{"formula": "cubic copper (Cu)", "sg": "#225", "case": "pair of H atoms occupying interstitial sites, pair at 2.58 Å in a cell of 108 lattice sites, bridged by 2 host atoms, 6 Cu in the first shell of each H", "xc": "RPBE on rescaled r2SCAN geometries", "remark": "not checked against measurements", "binding energy (positive for attraction) [eV]": 0.008}
{"formula": "the gas-phase ion-pair formation e⁻ + WSF2 → WSF⁺ + F⁻ + e⁻", "xc": "ωB97M-V//ωB97X-D3(BJ)", "remark": "not checked against measurements", "thermodynamic threshold energy at 0 K [eV]": 11.27}
{"formula": "amorphous InGaZnO4 (cooled at 270 K/ps)", "case": "Zn atom (with a share of the trapped electrons; neighbours O at 1.84 and 1.98 Å; nearest metal Ga at 2.45 Å; 1.33 Å from the defect) at an O vacancy (charge 0; the missing O was bonded to 1 In, 1 Ga and 1 Zn; nearest metals Zn at 1.3 Å, Ga at 2.0 Å, In at 2.4 Å, Ga at 3.2 Å and Ga at 3.5 Å)", "xc": "HSE06 ΔSCF on r2SCAN geometries", "remark": "not checked against measurements; a learned potential made the glass", "zinc 2p core-level binding energy minus its mean value in the film without defects [eV]": 0.24}
{"formula": "interstitial H at the Σ7 (321)[-111] symmetric tilt grain boundary in CsCl-type NiAl", "case": "solute coverage 3.26 atoms/nm²", "xc": "r2SCAN + Landauer transport", "remark": "this method missed its lab check on pure metals' clean boundaries; may not be converged", "Δγ_GB (specific resistance change from the clean GB) [fΩ m²]": -0.113, "area-specific resistance [fΩ m²]": 0.627, "average probability of electron reflection [%]": 39.6, "specific Landauer conductance (per unit area) [×10¹⁵ S/m²]": 0.6319}
{"formula": "NiSi2", "sg": "Fm-3m", "case": "B on Ni's site", "xc": "DFT-PBEsol", "remark": "not checked against measurements; the real crystal may never be dilute in its defects", "formation energy above that of the most favorable B site, at the Ni-rich extreme where the formation energy of a native defect falls to zero [eV]": 0.83, "formation energy above that of the most favorable B site, at the Si-rich extreme where the formation energy of a native defect falls to zero [eV]": 0.00, "ΔE_f relative to the most stable B site (midpoint chemical potentials) [eV]": 0.00}
{"formula": "cubic rhodium aluminide (RhAl)", "sg": "#221", "case": "shear displacement by [001] across the (110) plane, stretched by 3% perpendicular to the plane, with the work term for that constant stress included", "xc": "DFT-r2SCAN", "slip vector magnitude [Å]": 2.979}
{"formula": "hexagonal lanthanum sesquioxide", "sg": "#164", "case": "hydrogen interstitial, q = -1", "xc": "DFT-r2SCAN", "average Bader charge of 6 O atoms 2.6 Å from the defect center [e]": -1.36, "average Bader charge of 6 La atoms 2.7 Å from the defect center [e]": 2.07, "average Bader charge of 2 O atoms 3.0 Å from the defect center [e]": -1.44, "average Bader charge of 2 O atoms 4.6 Å from the defect center [e]": -1.37, "average Bader charge of 6 La atoms 4.9 Å from the defect center [e]": 2.08}
{"formula": "gas-phase dissociative electron attachment e⁻ + AlMe3(PMe3) → AlMe3⁻ + PMe3", "xc": "ωB97M-V//ωB97X-D3(BJ)", "remark": "not checked against measurements", "thermodynamic threshold energy at 0 K [eV]": 1.06}
{"formula": "hexagonal elemental ruthenium (Ru)", "sg": "#194", "case": "freestanding 0.27-nm-thick (112̄0)-oriented thin film, 2 monolayers", "xc": "PBEsol on rescaled r2SCAN geometries", "remark": "functionals differ widely on its moments", "maximum atomic magnetic moment [μ_B]": 0.00}
{"formula": "added Li atom in a-La₂O₃", "case": "in charge state +1, mean value across supercells", "xc": "PBEsol on r2SCAN geometries", "remark": "not checked against measurements; a learned potential made the glass", "overall barrier to travel 10 Å from the most stable position [eV]": 1.68}
{"formula": "(100) surface of HfF₄", "case": "reaction Hf* + 4 F* + THF(g) → Hf vacancy + HfF4(THF)(g) at a top Hf atom (originally bonded to 6 F), simulation cell with a 1.52 nm² cross-section parallel to the surface", "xc": "RPBE//r2SCAN+rVV10", "remark": "not checked against measurements", "ΔE_overall per atom removed [eV]": 0.29}
{"formula": "shorted FeCAP made of (111)-oriented Pca21 Hf₀.₅Zr₀.₅O₂ and Ru(0001) electrodes", "case": "6 cation planes thick, ordered alloy, hcp Ru strained to fit the film, abrupt single-domain model, polarization counted from cubic fluorite, with Si in place of all the outermost cations at its top interface, polarized toward the top interface", "xc": "TASK on r2SCAN+rVV10 geometries", "remark": "not checked against measurements; the film became distorted at an interface", "top-interface n-type SBH change from its stoichiometric value [eV]": 0.34}